Calculated properties

[r2SCAN] La2Rh3Ir3B4 (P2/m): volume-normalised absorption cross-section of a small spherical particle in water over 400–700 nm = 14 μm²/μm³, volume-normalised absorption cross-section of a small spherical particle in water over 700–1350 nm = 4.6 μm²/μm³
[r2SCAN] W10Si3B3 (Fmm2): volume-normalised absorption cross-section of a small spherical particle in water over 400–700 nm = 17 μm²/μm³, volume-normalised absorption cross-section of a small spherical particle in water over 700–1350 nm = 3.1 μm²/μm³
[r2SCAN] Ca6Ag5Au (Cmmm): volume-normalised absorption cross-section of a small spherical particle in water over 400–700 nm = 46 μm²/μm³, volume-normalised absorption cross-section of a small spherical particle in water over 700–1350 nm = 7.6 μm²/μm³
[r2SCAN+rVV10] Pd3Au3Te8 (R-3m): volume-normalised absorption cross-section of a small spherical particle in water over 400–700 nm = 24 μm²/μm³, volume-normalised absorption cross-section of a small spherical particle in water over 700–1350 nm = 5.9 μm²/μm³
[r2SCAN] Hf2MoGa (P4/mmm): volume-normalised absorption cross-section of a small spherical particle in water over 400–700 nm = 9.0 μm²/μm³, volume-normalised absorption cross-section of a small spherical particle in water over 700–1350 nm = 6.1 μm²/μm³
[r2SCAN] Ag4Zn3Al (P4/mmm): volume-normalised absorption cross-section of a small spherical particle in water over 400–700 nm = 14 μm²/μm³, volume-normalised absorption cross-section of a small spherical particle in water over 700–1350 nm = 3.3 μm²/μm³
[r2SCAN] Sr3Cu6Ga5 (Immm): volume-normalised absorption cross-section of a small spherical particle in water over 400–700 nm = 25 μm²/μm³, volume-normalised absorption cross-section of a small spherical particle in water over 700–1350 nm = 5.2 μm²/μm³
[r2SCAN+rVV10] Na2Ag2HfTe4 (C2/m): volume-normalised absorption cross-section of a small spherical particle in water over 400–700 nm = 12 μm²/μm³, volume-normalised absorption cross-section of a small spherical particle in water over 700–1350 nm = 1.6 μm²/μm³
[r2SCAN] V2W7 (P-3m1): volume-normalised absorption cross-section of a small spherical particle in water over 400–700 nm = 11 μm²/μm³, volume-normalised absorption cross-section of a small spherical particle in water over 700–1350 nm = 4.2 μm²/μm³
[r2SCAN] Y2PdAl (Fm-3m): volume-normalised absorption cross-section of a small spherical particle in water over 400–700 nm = 21 μm²/μm³, volume-normalised absorption cross-section of a small spherical particle in water over 700–1350 nm = 11 μm²/μm³
[r2SCAN+rVV10] La2YCoBi (P4/mmm): volume-normalised absorption cross-section of a small spherical particle in water over 400–700 nm = 13 μm²/μm³, volume-normalised absorption cross-section of a small spherical particle in water over 700–1350 nm = 6.3 μm²/μm³
[r2SCAN] V4ZnInC2 (P-6m2): volume-normalised absorption cross-section of a small spherical particle in water over 400–700 nm = 13 μm²/μm³, volume-normalised absorption cross-section of a small spherical particle in water over 700–1350 nm = 4.8 μm²/μm³